Calculated properties

Task: estimate the rVV10 result for ordered FeS0.5Se0.5 (space group No. 11) (remark: doubtful; without LO-TO splitting).
Answer: top zone-centre optical mode 383 cm-1

Q: What does Stillinger-Weber (force field) give for Hg2Zn3S5 (space group R3m) (remark: without LO-TO splitting)?
A: The top zone-centre optical mode is 455 cm-1.

Task: estimate the EAM (force field) result for Al2Ni2CoTi (space group No. 156) (remark: without LO-TO splitting).
Answer: top zone-centre optical mode 286 cm-1

Task: estimate the rev-vdW-DF2 result for a nanosheet of boron nitride (BN) (space group No. 187) (1 layer) (remark: without LO-TO splitting).
Answer: top zone-centre optical mode 1343 cm-1

Task: estimate the EAM (force field) result for Al4WTi (space group No. 38) (remark: without LO-TO splitting).
Answer: top zone-centre optical mode 283 cm-1

Task: estimate the MACE-MPA-0+D3(BJ) (machine-learned potential) result for Al3N2P (space group No. 44) (remark: without LO-TO splitting).
Answer: top zone-centre optical mode 623 cm-1

Task: estimate the PET-OMat-S (machine-learned potential) result for Zn2MgS2Se (space group No. 119) (remark: without LO-TO splitting).
Answer: top zone-centre optical mode 350 cm-1

Q: What does r2SCAN+rVV10 give for ordered W0.5Mo0.5O3 (space group No. 31) (remark: without LO-TO splitting)?
A: The top zone-centre optical mode is 1066 cm-1.

Q: What does PET-MAD-S 1.6 (machine-learned potential) give for VW2Ge2Si4 (space group Fmmm) (remark: without LO-TO splitting)?
A: The top zone-centre optical mode is 416 cm-1.

Q: What does PET-MAD-S 1.6+D3(BJ) (machine-learned potential) give for BiSbBr6 (space group C2) (remark: without LO-TO splitting)?
A: The top zone-centre optical mode is 183 cm-1.

Q: What does PET-OMat-S (machine-learned potential) give for InBNP (space group No. 160) (remark: without LO-TO splitting)?
A: The top zone-centre optical mode is 947 cm-1.

Q: What does PET-OMAD-S (machine-learned potential) give for GeSi2C2Sn (space group I-4m2) (remark: without LO-TO splitting)?
A: The top zone-centre optical mode is 631 cm-1.

Task: estimate the PET-OMat-S (machine-learned potential) result for Mn3CdTe4 (space group No. 164) (remark: not the ground state; without LO-TO splitting).
Answer: top zone-centre optical mode 147 cm-1

Task: estimate the PET-OMat-S (machine-learned potential) result for W2TaSi6 (space group No. 12) (remark: without LO-TO splitting).
Answer: top zone-centre optical mode 407 cm-1

Task: estimate the PET-MAD-S 1.6 (machine-learned potential) result for Zn3STe2 (space group No. 8) (remark: without LO-TO splitting).
Answer: top zone-centre optical mode 283 cm-1

Q: What does MACE-MPA-0 (machine-learned potential) give for RhPtO4 (space group Cmmm) (remark: without LO-TO splitting)?
A: The top zone-centre optical mode is 622 cm-1.

Q: What does PET-OMat-S (machine-learned potential) give for ordered Hf0.5Zr0.5N (space group No. 187) (remark: without LO-TO splitting)?
A: The top zone-centre optical mode is 626 cm-1.

Task: estimate the EAM (force field) result for Al5Ag (space group No. 12) (remark: without LO-TO splitting).
Answer: top zone-centre optical mode 293 cm-1

Q: What does PBE give for HgRu2Si (space group No. 123) (remark: without LO-TO splitting)?
A: The top zone-centre optical mode is 323 cm-1.

Task: estimate the PBE result for NbMn (space group R-3m) (remark: without LO-TO splitting).
Answer: top zone-centre optical mode 233 cm-1

Task: estimate the PET-OMat-S (machine-learned potential) result for Co3Mn (space group No. 47) (remark: without LO-TO splitting).
Answer: top zone-centre optical mode 244 cm-1

Q: What does PBE give for VTaP2 (space group No. 44) (remark: without LO-TO splitting)?
A: The top zone-centre optical mode is 401 cm-1.

Task: estimate the PBE result for TiSiO4 (space group Cmmm) (remark: without LO-TO splitting).
Answer: top zone-centre optical mode 832 cm-1

Q: What does EAM (force field) give for Fe3Co (space group Immm) (remark: without LO-TO splitting)?
A: The top zone-centre optical mode is 319 cm-1.

Task: estimate the EAM (force field) result for Co9Cu (space group Amm2) (remark: without LO-TO splitting).
Answer: top zone-centre optical mode 317 cm-1

Q: What does PET-OMat-S (machine-learned potential) give for TaWGeSi3 (space group Amm2) (remark: without LO-TO splitting)?
A: The top zone-centre optical mode is 367 cm-1.

Task: estimate the PBEsol result for LaSr (space group No. 187) (remark: without LO-TO splitting).
Answer: top zone-centre optical mode 107 cm-1

Task: estimate the PET-OMAD-S+D3(BJ) (machine-learned potential) result for HfSn2S5Se (space group Cm) (remark: without LO-TO splitting).
Answer: top zone-centre optical mode 329 cm-1

Task: estimate the PET-MAD-S 1.6 (machine-learned potential) result for ordered Ba0.5Sr0.5F2 (space group No. 166) (remark: without LO-TO splitting).
Answer: top zone-centre optical mode 305 cm-1

Q: What does PBE give for AlScY2N4 (space group No. 166) (remark: without LO-TO splitting)?
A: The top zone-centre optical mode is 627 cm-1.

Task: estimate the LDA result for VGe2Sb (space group No. 160) (remark: without LO-TO splitting).
Answer: top zone-centre optical mode 264 cm-1

Q: What does LDA give for NiPdGeSi (space group No. 26) (remark: without LO-TO splitting)?
A: The top zone-centre optical mode is 380 cm-1.